1. Al6Ru3Ti [Amm2], at p = 20 GPa: rev-vdW-DF2 electronic DOS in a window of about ±0.2 eV centered on the Fermi energy 0.377 states/eV per atom
2. ZrHfN2 [Pmmn], +1% biaxial strain parallel to (001): PBE (remark: doubtful) electronic DOS in a window of about ±0.2 eV centered on the Fermi energy 0.281 states/eV per atom
3. Mo3W2Ta2 [C2/m], -1.6% biaxial strain parallel to (001): BLYP electronic DOS in a window of about ±0.2 eV centered on the Fermi energy 0.482 states/eV per atom
4. AuCoNbY [Amm2], at p = 6 GPa: rSCAN electronic DOS in a window of about ±0.2 eV centered on the Fermi energy 0.466 states/eV per atom, avg. Fermi velocity vF 3.781 10⁵ m/s
5. TaNb3C4 [R-3m], in the Zr3TaC4 lattice: PBEsol electronic DOS in a window of about ±0.2 eV centered on the Fermi energy 0.433 states/eV per atom
6. PdPt3Ge4 [Pm]: LAK electronic DOS in a window of about ±0.2 eV centered on the Fermi energy 0.237 states/eV per atom
7. Ag3Rh3Sb2 [P4mm]: PBE electronic DOS in a window of about ±0.2 eV centered on the Fermi energy 0.571 states/eV per atom
8. rock-salt GeC [Fm-3m]: GFN1-xTB (tight binding) electronic DOS in a window of about ±0.2 eV centered on the Fermi energy 0.469 states/eV per atom, avg. Fermi velocity vF 5.413 10⁵ m/s, ΔE (vs. Cm phase) 888.2 meV/atom
9. Pb2Ti2Ca [P4/nmm]: PBE electronic DOS in a window of about ±0.2 eV centered on the Fermi energy 1.642 states/eV per atom
10. TaWC2 [P4/mmm], in the NbTaC2 lattice: WC electronic DOS in a window of about ±0.2 eV centered on the Fermi energy 0.429 states/eV per atom, avg. Fermi velocity vF 7.857 10⁵ m/s
11. GaLi3 [Fm-3m]: PBE+SOC electronic DOS in a window of about ±0.2 eV centered on the Fermi energy 0.370 states/eV per atom, avg. Fermi velocity vF 8.435 10⁵ m/s
12. RhPtCoFe [Pmmm]: BLYP electronic DOS in a window of about ±0.2 eV centered on the Fermi energy 1.171 states/eV per atom, avg. Fermi velocity vF 2.965 10⁵ m/s, degree of spin polarisation around EF -1.92 %, largest single-site spin moment (m_max) 2.802 μ_B
13. PtAu7 [Fm-3m]: LDA electronic DOS in a window of about ±0.2 eV centered on the Fermi energy 0.298 states/eV per atom
14. AuInNI [R3m]: rev-vdW-DF2 electronic DOS in a window of about ±0.2 eV centered on the Fermi energy 0.340 states/eV per atom, avg. Fermi velocity vF 2.622 10⁵ m/s
15. Hg3S2Se [P-3m1], in the Pb3S2Se lattice: PBE electronic DOS in a window of about ±0.2 eV centered on the Fermi energy 0.576 states/eV per atom
16. Co5Cu [P-6m2], +3% biaxial strain in the (0001) plane: PBE electronic DOS in a window of about ±0.2 eV centered on the Fermi energy 0.892 states/eV per atom, degree of spin polarisation around EF -63.20 %, largest single-site spin moment (m_max) 1.639 μ_B, total energy per atom referenced to zero strain 23.04 meV/atom, average in-plane normal stress (+ tensile, − compressive) 10.55 GPa
17. Al5PtTi2 [P2], in the Ti2NiAl5 lattice: PBE electronic DOS in a window of about ±0.2 eV centered on the Fermi energy 0.571 states/eV per atom
18. TiPbS3 [Pm-3m], at p = 1.5 GPa: PBEsol electronic DOS in a window of about ±0.2 eV centered on the Fermi energy 0.320 states/eV per atom
19. GaCuO2 [P3m1], at p = 6 GPa: revPBE (remark: doubtful: the average over energy may be far from the value at the Fermi level itself, and can even change the other way) electronic DOS in a window of about ±0.2 eV centered on the Fermi energy 0.408 states/eV per atom
20. SnMgN2 [R-3m]: revTPSS electronic DOS in a window of about ±0.2 eV centered on the Fermi energy 0.313 states/eV per atom, avg. Fermi velocity vF 2.805 10⁵ m/s
21. Mo4Te3 [R-3m]: optB88-vdW electronic DOS in a window of about ±0.2 eV centered on the Fermi energy 0.799 states/eV per atom
22. Sn3Ag [Cmmm]: PBEsol electronic DOS in a window of about ±0.2 eV centered on the Fermi energy 0.411 states/eV per atom, avg. Fermi velocity vF 9.278 10⁵ m/s
23. HAsTe3 [R-3], at 0.5 GPa: r²SCAN+D4 electronic DOS in a window of about ±0.2 eV centered on the Fermi energy 0.435 states/eV per atom
24. TiMoTe4 [P-3m1], in the HfTiTe4 lattice: LDA (VWN) electronic DOS in a window of about ±0.2 eV centered on the Fermi energy 0.599 states/eV per atom
25. rock-salt ScN: PBE electronic DOS in a window of about ±0.2 eV centered on the Fermi energy 0.022 states/eV per atom, GH 156.1 GPa, Young's modulus (Voigt–Reuss–Hill average) 371.6 GPa, elastic stiffness c11 389.9 GPa, elastic stiffness c12 105.1 GPa, elastic stiffness c44 165.9 GPa
26. WAl [P-6m2]: PBEsol electronic DOS in a window of about ±0.2 eV centered on the Fermi energy 0.619 states/eV per atom, avg. Fermi velocity vF 6.200 10⁵ m/s
27. A15 Mo3Ga [Pm-3n]: LDA electronic DOS in a window of about ±0.2 eV centered on the Fermi energy 0.440 states/eV per atom
28. W2Sn2S4Te3Se, sheet: r²SCAN electronic DOS in a window of about ±0.2 eV centered on the Fermi energy 0.321 states/eV per atom
29. Au2SbBi [P4/mmm]: LDA electronic DOS in a window of about ±0.2 eV centered on the Fermi energy 0.486 states/eV per atom, avg. Fermi velocity vF 8.786 10⁵ m/s
30. Ni3Pt2Fe3 [P4mm], -4.5% [110] uniaxial strain: PBEsol electronic DOS in a window of about ±0.2 eV centered on the Fermi energy 0.891 states/eV per atom, degree of spin polarisation around EF -38.10 %, largest single-site spin moment (m_max) 2.757 μ_B, total energy per atom referenced to zero strain 26.79 meV/atom, axial stress under uniaxial loading (tensile positive) -16.50 GPa
31. WNbGe2Si2 [Cm], +2% biaxial strain parallel to (001): r²SCAN electronic DOS in a window of about ±0.2 eV centered on the Fermi energy 0.248 states/eV per atom
32. Ru3LaSi2 [P6/mmm], under biaxial strain of +2% in the (10-10) plane, other dimensions fixed: PBE+SOC electronic DOS in a window of about ±0.2 eV centered on the Fermi energy 1.005 states/eV per atom